[PBE0@PBE] GaAl3As3Sb(0 1 0) slab in Cm, slab thickness = 6.1 Å (remark: doubtful: the step to a band edge, which was taken from another method's bands, may not hold here): calculated electronic band gap = 1.33 eV
[HSE06@PBE] theta-Al2O3 in C2/m, (100) surface, 17.2 Å film: calculated electronic band gap = 6.18 eV [measured: bulk Al2O3 (θ, C2/m): band gap 7.4 eV]
[DFT (PBEsol)] SnGe2SSe2(11-20) slab in P3m1, slab thickness = 4.0 Å: surface energy σ = 0.24 J m⁻²
[r2SCAN+D3(BJ)] Hf2ZrS4Se2 in C2/m: volume per atom = 23.6 Å³/atom
[DFT (r2SCAN)] CaHfO2Te(1 0 0) slab in I4mm, slab thickness = 3.8 Å: electron affinity (EA) = 2.51 eV
[DFT (PBEsol)] arsenolamprite (As), 2D slab, 4-layer: density of states N(E) averaged over approximately EF ± 0.2 eV = 0.084 states/eV per atom
[DFT-LDA] ZnCdAl4O8 in F-43m: electron band mass = 0.34 m_0
[DFT (PBE)] FeSb2(0 1 0) slab in Pnnm, slab thickness = 16.3 Å: surface energy σ = 0.92 J m⁻²
[DFT (PBE)] rock-salt SnTe in Fm-3m: length of lattice vector a = 6.395 Å, theoretical density = 6.255 g/cc, mean NN distance = 3.198 Å, shortest interatomic distance = 3.198 Å [measured: a = 6.33 Å (rock-salt, 300 K), density 6383 kg/m³, or 6.383 g/cm³ (rock salt, 300 K)]
[DFT (r2SCAN)] Si4C3Ge in Pmm2: length of lattice vector a = 3.155 Å, b lattice parameter = 6.712 Å, lattice constant c = 4.663 Å
[MACE-MPA-0 (machine-learned potential)] HfTa2Mo2C5(1 1 0) slab in C2/m, slab thickness = 8.9 Å: surface energy σ = 2.69 J m⁻²
[GFN1-xTB (tight binding)] Ga5AlP3As3 in Pm: G_VRH = 33.14 GPa, Hill-averaged Young's modulus = 84.54 GPa, isotropic Poisson ratio (VRH) = 0.276, empirical-model Hv = 5.004 GPa, longitudinal wave velocity of the polycrystalline aggregate = 5.048 km s⁻¹, isotropic aggregate VS = 2.810 km s⁻¹